Computed values

Task: estimate the GLLB-SC result for Cs2Ge2Br3I3 (Cm).
Answer: directional harmonic mean hole mass ⟨1/mh*⟩⁻¹ 0.072 m_0

Task: estimate the PBEsol result for Ga3BIn (Pm-3m).
Answer: near-Fermi-level density of states (DOS, window half-width ≈ 0.2 eV) 0.460 states/eV per atom

Task: estimate the PET-OMat-S (machine-learned potential) result for RuPdGeSi (P2_1).
Answer: volume per atom 14.2 Å^3/atom

Q: What does PET-OMat-S (machine-learned potential) give for TiTa2 (P-3m1)?
A: The minimum optical phonon frequency ω_min at the Γ point (imaginary modes negative) is 81.98 cm^-1.

Task: estimate the GFN1-xTB (tight binding) result for Al6NP5 (C222).
Answer: minimum optical phonon frequency ω_min at the Γ point (imaginary modes negative) 108.6 cm^-1

Task: estimate the PBE+U result for CuInW2O8 (P2) (remark: doubtful).
Answer: effective mass of electrons 2.36 m_0

Q: What does SevenNet-0 (machine-learned potential) give for TiTaCo6 (P4/mmm) (+3% strain along [100], no Poisson relaxation)?
A: The ΔE vs. the undeformed cell is 7.381 meV per atom and the σ_uniaxial (tensile > 0) is 6.396 GPa.

Task: estimate the PBEsol result for In3AuP4 (Pmmm).
Answer: volumetric mass density 6.804 g/cm^3, mean nearest-neighbour distance 2.711 Å, unit cell dimension a 3.766 Å, cell length b 3.838 Å, c lattice constant 11.23 Å and ⟨dNN⟩ (Au site, 8-fold coordination) 2.634 Å